Calculated properties

r2SCAN-D4/SMD//B3LYP-D4 with no outer waters and a literature proton hydration energy predicts that the acid dissociation [Zr(O2)(OH)2(H2O)2] ⇌ [Zr(O2)(OH)3(H2O)]⁻ + H⁺ in water (ligand, in any protonation state: peroxide) (remark: the same calculation in ωB97M-V/SMD missed its lab check; the method's mean absolute error on like measurements is 4.0 log units) has a dissociation constant (pKa, 25 °C) of 7.3.